Simulation summary

Q: What does TASK on r2SCAN+rVV10 geometries give for 2H-MoS2:P (P63/mmc, 6.25% S-site substitution, [P] = 2.3×10²¹ cm⁻³) (bulk layered host at its undoped r2SCAN+rVV10 lattice constants, regularly spaced neutral dopants, without spin-orbit effects) (remark: not checked against measurements)?
A: The energy of the conduction valley at K relative to the valley between Γ and K (undoped host) is -0.072 eV and the change on doping in the energy of the conduction valley at K relative to the valley between Γ and K is 0.048 eV.

Task: estimate the TASK on r2SCAN+rVV10 geometries result for 2H-MoS2:Zr (P63/mmc, [Zr] = 7.7×10²⁰ cm⁻³, 4.17% of Mo sites) (bulk layered host at its undoped r2SCAN+rVV10 lattice constants, regularly spaced neutral dopants, without spin-orbit effects) (remark: not checked against measurements; its carriers just fill a band of the ordered array, and might be free in a random alloy).
Answer: energy of the conduction valley at K relative to the valley between Γ and K (undoped host) -0.072 eV and change on doping in the energy of the conduction valley at K relative to the valley between Γ and K 0.037 eV

Q: What does TASK on r2SCAN+rVV10 geometries give for 2H-MoS2:Sb (P63/mmc, 6.25% S-site substitution, [Sb] = 2.3×10²¹ cm⁻³) (bulk layered host at its undoped r2SCAN+rVV10 lattice constants, regularly spaced neutral dopants, without spin-orbit effects) (remark: not checked against measurements; its carriers are neither clearly free nor bound)?
A: The energy of the conduction valley at K relative to the valley between Γ and K (undoped host) is -0.072 eV.